Computed values

With r2SCAN, we obtain for Nb₂NiSe₄ (niobium nickel selenide) (space group #12) an electrons per atom (filled shells, Ni 3d) of 8.6, a band centre from the Fermi level (filled shells, Ni 3d) of -2.50 eV, an electrons per atom (filled shells, Nb 4d) of 4.2, a band centre from the Fermi level (filled shells, Nb 4d) of -2.72 eV, an electrons per atom (filled shells, Se 4p) of 4.4 and a band centre from the Fermi level (filled shells, Se 4p) of -3.79 eV.
Calculations on (NH₄)₂Mn(H₂P₂O₇)₂·2H₂O (space group #2) with r2SCAN+U+rVV10 yield an effective density of valence states at 300 K of 9.9e+20 per cm³, a distance to the next valence band of its spin of 0.19 eV and a distance to the valence top of the other spin of 1.91 eV.
With r2SCAN, we obtain for the Y-Ru-Rh compound Y₂RuRh (space group #123) a colour CIELAB (L*) of 72, a colour CIELAB (a*) of -1, a colour CIELAB (b*) of 8 and a colour CIELAB (C*) of 8.
With r2SCAN+rVV10, we obtain for K₂TlSnBr₆ (potassium thallium tin bromide) (space group #14) a sizes of spin moments (with spin-orbit coupling, Sn) of 0.16 μB.
With r2SCAN+U, we obtain for HoFeO₃ (holmium iron oxide) (space group #62) a bulk over shear modulus of 2.14, a longitudinal sound speed of 6.34 km/s, a transverse sound speed of 3.40 km/s, a mean sound speed of 3.80 km/s, a Debye temperature of 506 K and a minimum lattice thermal conductivity of 1.5 W/(m K).
With r2SCAN+rVV10, we obtain for C24H28N4O14 (space group P1) an electrons per atom (filled shells, N 2p) of 3.6 and a band centre from the valence band top (filled shells, N 2p) of -6.30 eV.
With r2SCAN, we obtain for the Mg-V-Ni compound MgVNi₂ (space group #123) a largest spin moment within a sphere of 0.61 μB.
With r2SCAN, we obtain for Ag₆SbO₆ (space group #163) a magnetisation of 0.063 T and a spin polarisation at Fermi level of -88 %.
With r2SCAN shifted to the HSE06 gap+SOC, we obtain for the Fr-Rb-Au compound FrRb₂Au₃ (space group #123) a refractive index at 589 nm (across c) of 3.18 and a refractive index at 589 nm (along c) of 3.20.
With r2SCAN+rVV10 shifted to the HSE06 gap, we obtain for Ca₂(CN₂)I₂ (space group #12) a refractive index at 589 nm (at 20° from c) of 1.86, a refractive index at 589 nm (along b) of 1.88 and a refractive index at 589 nm (at 14° from a) of 2.11.
Calculations on LiSn₂IBr₄ (space group #12) with r2SCAN+rVV10 yield an energy above hull of 28 meV/atom, a cohesive energy of 2.97 eV/atom, a density of 4.91 g/cm³ and a formation energy with spin-orbit coupling of -0.965 eV/atom.
With r2SCAN+rVV10 shifted to the HSE06 gap, we obtain for Ba₂InAsTe₅ (space group #36) a refractive index at 589 nm (along a) of 5.20, a refractive index at 589 nm (along b) of 3.34 and a refractive index at 589 nm (along c) of 4.71.